Calculated properties

At the B3LYP-D4/C-PCM with 12 explicit outer waters level, [Cr(C$_{2}$H$_{5}$O$_{7}$P$_{2}$)(H$_{2}$O)$_{4}$] in water (octahedral, quartet, ligand bound by 2 phosphoryl O, protonated at alcohol O and phosphoryl O; ligand, in any protonation state: 1-hydroxyethane-1,1-diphosphonate) shows a mean coordination bond length ⟨Cr–O(phosphoryl)⟩ of 1.944 Å, a mean Cr–O(water) bond distance of 2.029 Å, a n$_{HB}$ donated to outer-shell waters of 7 and a number of HOH···solute hydrogen bonds from the outer waters of 8. At the rev-vdW-DF2 level, SiH$_{2}$CH$_{3}$ on the Si-terminated (111) facet of TiSi$_{2}$ (C54 structure) after preadsorption of 1.7 C$_{6}$H$_{6}$ per nm² (lateral cell area: 1.82 nm²) shows a shortest Si_ads–Si_surf distance of 2.30 Å, a minimum adsorbate–surface Si–Ti distance of 2.85 Å, a minimum adsorbate–surface H–Ti distance of 1.96 Å, a C–H bond distance in the adsorbate of 1.10 Å, a C–Si bond distance in the adsorbate of 1.88 Å and a maximum Si-H bond length within the adsorbate of 1.57 Å. According to r2SCAN with HSE06 band edges, an erbium atom occupying a titanium lattice site in tetragonal PTO (P4mm) (at the chemical-potential limit giving the lowest formation energy, Δμ(Er) = -8.08 eV, Δμ(Ti) = -8.05 eV (elemental references)) (remark: the guest's 4f shell is frozen; not checked against measurements) has a defect formation energy at the valence band maximum (q = -1) of 1.94 eV and a defect formation energy with E$_{F}$ halfway between the VBM and CBM of 0.41 eV. At the r2SCAN molecular dynamics level, one impact of a neutral 25 eV Cl atom on amorphous SiO2 with 1.4 free OH per nm² (incident along the normal, on a line that passes 0.34 Å from O 0.6 Å below the top and 1.46 Å from Si 1.2 Å below the top, slab at 0 K, depths below the host's highest atom, negative above it) (remark: one trajectory, not a mean; a learned potential made the glass) shows a slab kinetic energy at 37.7 fs of 14.74 eV, a slab kinetic energy at 53.5 fs of 12.74 eV, a slab kinetic energy at 95.8 fs of 11.72 eV, a slab kinetic energy at 170 fs of 5.64 eV, a slab kinetic energy at 207.2 fs of 4.80 eV and a slab kinetic energy at 265.7 fs of 5.14 eV. According to r²SCAN, ruthenium (Fm$\bar{3}$m) (under [111] uniaxial compressive stress) (remark: not checked against measurements; in r2SCAN an instability sets in before the peak) has an ideal strength in compression (first peak of true stress vs. strain) of 97.7 GPa, an engineering compression strain ε$_{peak}$ corresponding to the peak stress of 14 % and an ideal strength to Young's modulus ratio of 0.160. At the ωB97M-V//ωB97X-D3(BJ) level, the gas-phase dissociative electron attachment e⁻ + MnCp(CO)(SMe2) → Mn(CO)(SMe2) + Cp⁻ (remark: not checked against measurements; spin-contaminated) shows a reaction threshold energy from thermochemistry at 0 K of 2.00 eV. According to CCSD(T)//ωB97X-D3(BJ), the gas-phase ligand exchange InF3 + SiCl(CH3)3 → InClF2 + SiF(CH3)3 (remark: not checked against measurements; its basis overbinds saddles with such heavy atoms, so the barrier is probably too low) has a 298 K activation enthalpy for the singlet channel measured from the separated-reactant asymptote of -42.6 kJ/mol. At the r²SCAN level, a hydrogen–carbon defect pair (H$_{\mathrm{i}}$–C$_{\mathrm{N}}$) in aluminum nitride (charge +1, Cs symmetry, atom: the defect's C, with 1 H and 4 Al as neighbours) shows a highest single-atom vibrational wavenumber with all other atoms frozen of 998 cm⁻¹, a ν̃_E (intermediate-stiffness axis, all other atoms fixed) of 491 cm⁻¹ and a ν̃_E (softest axis, all other atoms fixed) of 480 cm⁻¹. According to HSE, an O atom (bonded to 3 Hf at 2.06 to 2.12 Å; 1.5 Å from the defect's centre; 5.9 Å into the amorphous HfO2 from the other interface) at interstitial H (charge +1; 4.7 Å into the amorphous HfO2 from the interface) in a stack of amorphous Al$_{2}$O$_{3}$ with an amorphous HfO$_{2}$ overlayer (remark: one small model of the interface) has an IAO partial charge on O in the ground state of -0.78 e. At the PBE0-D3(BJ)/SMD//B3LYP-D4 level, Si–O bond cleavage in SiF$_{3}$-OSi(OH)$_{3}$ (a cluster model of SiO$_{2}$) by HF in aqueous solution (associative pathway, 6 additional explicit waters, etchant concentration 1 mol/L) (remark: this method missed its lab check) shows a free energy of adduct intermediate IM3 with respect to the isolated reactants at 25 °C of -3.5 kJ/mol, a relative Gibbs free energy of transition state 4 at 25 °C (Si–O bond cleavage and H transfer, separated reactants = 0) of 17.0 kJ/mol and a Gibbs energy ΔG of the post-reactive complex relative to the reactants at infinite separation (25 °C) of 1.0 kJ/mol. At the DLPNO-CCSD(T)/CBS//B3LYP-D4 plus ωB97M-V/SMD solvation level, the cleavage by aqueous HF of the Zr–N bond in a ZrF$_{3}$-NH$_{2}$ cluster modeling the oxidized surface of zirconium nitride (3 additional explicit H₂O, etchant at 1 mol L⁻¹, path starting with binding of the new group at the metal center) (remark: this method missed its lab check; includes the metal's uptake of water; the metal may hold too few waters) shows a Gibbs free energy of the reactant complex relative to the separated reactants at 25 °C of -140.3 kJ/mol, a ΔG$_{TS1}$ referenced to the separate reactants (Zr–F bond making and H transfer, T = 25 °C) of -97.3 kJ/mol, a relative Gibbs energy ΔG of the intermediate (bond uncleaved, incoming non-water group bound to the metal, 25 °C, separated reactants as zero) of -183.1 kJ/mol, a free energy of the second transition state (Zr–N bond breaking) relative to the isolated reactants at 25 °C of -141.1 kJ/mol and a Gibbs energy ΔG of the post-reactive complex relative to the reactants at infinite separation (25 °C) of -189.4 kJ/mol. According to GGA-PBEsol, Pca2₁ ZrO$_{2}$ with Al on 6.25% and Ta on 6.25% of the cation sites (-2% biaxial strain relative to the polar phase's (001) plane, lowest-energy orientation for this phase, one Zr$_{28}$Al$_{2}$Ta$_{2}$O$_{64}$ SQS cell) (remark: not checked against measurements) has an energy relative to the polar o-phase (Pca2_1) film of -13.7 meV per formula unit. According to RPBE on rescaled r2SCAN geometries, fluorine at an interstitial site in molybdenum mononitride (Pnma) (in 1 bar HF + 1 bar H$_{2}$, provided no compound precipitates) (remark: not checked against measurements; the defect's cell may have distorted, which slightly raises its energy) has a log₁₀ solubility of F (F/host atomic ratio) at 100 °C of -69.2, a log₁₀ solubility of F (F/host atomic ratio) at 400 °C of -40.7 and a log₁₀ solubility of F (F/host atomic ratio) at 800 °C of -27.5. According to RPBE//rev-vdW-DF2, the reaction HCHO* → CH2* + O* on Al-terminated D023-ZrAl3(110) (remark: not checked against measurements) has a reaction energy for separately adsorbed reactants and products of -1.77 eV. At the GGA-PBEsol level, the band of the bend of OH bonded to Ga and In (the lower in wavenumber of 2 such; one mode per cell) at the reacting site after the step O-H* + HfCl4 → O-HfCl3* + HCl on InGaZnO$_{4}$ (amorphous, surface OH: 6.9 nm⁻²) (A$_{cell}$ = 1.2 nm²) (remark: such values missed their lab check in r2SCAN+rVV10; one small patch, and a learned potential made the glass; the product may have lower forms) shows a vibrational frequency in the harmonic approximation of 894 cm⁻¹. According to r2SCAN+rVV10//rev-vdW-DF2, the reaction SiBr2N(CH3)2* → N(CH3)2* + SiBr2* on Si-terminated Mo5Si3(110) (remark: the same calculation in rev-vdW-DF2 missed its lab check) has a barrier height from the adsorbed reactant to the transition state of 0.62 eV. According to r2SCAN on HSE06 geometries, a palladium atom occupying a zirconium lattice site in monoclinic zirconium dioxide (P2$_{1}$/c) (charge -1, spin 1/2, about C1 symmetry, nucleus: O with 3 Zr at 2.09 to 2.20 Å and 1 Pd at 2.25 Å, 2.25 Å from the atom with the most spin) has a ¹⁷O quadrupole coupling constant of -2.30 MHz and a net unpaired spin inside the atomic Voronoi polyhedron of 0.107 electrons. At the optB86b-vdW on r2SCAN geometries level, vacancy-mediated migration of palladium in hafnium (P6$_{3}$/mmc) (substitutional on the Hf site, paired with V_Hf) (remark: the same calculation in r2SCAN missed its lab check on differences between solutes) shows an activation energy of diffusion with equilibrium vacancies of 2.99 eV and an activation energy for diffusion with a frozen-in vacancy concentration of 0.67 eV. According to transition-state theory on r2SCAN+rVV10, the reaction Si-C + HBr → Si-Br + H-C of one molecule with one Si-C bond in a-SiC:H (42 at.% H, Si$_{40}$C$_{44}$H$_{60}$) (one representative site: d(Si–C) = 1.92 Å, attacked Si neighbors 4 C, leaving C neighbors 2 H + 2 Si, ∠Si–C–X = 103°, 109°, 120° from this bond) (remark: not checked against measurements; the glass is a bond-switching model; other bonds change too; may be several orders of magnitude too high; the highest of 2 saddles; a higher saddle may lie on the way; no tunnelling or back reaction) has a log₁₀ k (k in s⁻¹, from the reactant complex, 25 °C) of 8.7 and a base-10 logarithm of the per-bond reaction rate in s⁻¹ under equilibrium with the gas phase (p = 1 bar, T = 25 °C) of -53.7. According to DD-r2SCAN, a technetium atom occupying a gallium lattice site in gallium arsenide (total magnetization (μB): 1 for q = +1, 0 for q = 0) has an offset ΔQ of the potential energy curve minima for charge states +1 and 0 of 1.03 amu^½ Å and a max. atomic displacement, +1/0 of 0.04 Å. At the r2SCAN+rVV10 level, a supported Fe_5 cluster on 1L PtSe$_{2}$ (1T polytype) (unreacted with the surface) (remark: this method missed its lab check; rests on an intact structure that is metastable against reacting with the surface; the flat form isn't level) shows a relative energy of the upright or heaped isomer with respect to the flat-lying isomer of -0.27 eV. At the ωB97M-V/SMD//B3LYP-D4 level, the first transition state in the aqueous cleavage of the Si-O bond of SiF3-OSn(OH)3 (a cluster model of a silicate of Sn) by water (3 further explicit waters, in pure water, associative path; at this point: Si-O forms) shows a WBI of the Si–O bond to the leaving group of 0.87, a q$_{IAO}$(central Si) of 2.03 e, a partial charge on the leaving oxygen from intrinsic atomic orbital analysis of -1.05 e and a forming-bond Si–O Wiberg index of 0.23. At the HSE level, a zinc–silicon defect pair (Zn$_{\mathrm{Al}}$–Si$_{\mathrm{Al}}$) in α-aluminum oxide (charge +1, spin 1/2, about C1 symmetry, nucleus: Si with 6 O at 1.73 to 1.88 Å, part of the defect, 3.23 Å from the atom with the most spin) (remark: the isotropic part lacks core polarization) shows a ²⁹Si principal hyperfine coupling constant (smallest in magnitude) of 1.06 MHz, a ²⁹Si A-tensor principal component of second-largest magnitude of 1.52 MHz and a ²⁹Si principal hyperfine coupling constant of largest magnitude of 1.66 MHz. At the r²SCAN level, a Si dangling bond (backed by two O and one Si) with added CH3 near the interface of SiO2 on Si(110) (1.4 Å deep in a-SiO$_{2}$, measured from interface 1) (remark: one site in one model; shallow levels aren't counted; a lower structure may be missing) shows a Fermi-level-independent charge state within the band gap of Si of 0.00 e.